Cu₈Y₃PrP₈ (space group I4mm, #107) was studied in DFT (r2SCAN) (remark: doubtful: it includes the strain energy of another functional's geometry), where its excess enthalpy over a mechanical mixture of P4/nmm YCu₂P₂ and P4/nmm PrCu₂P₂ equals -1.986 meV atom⁻¹.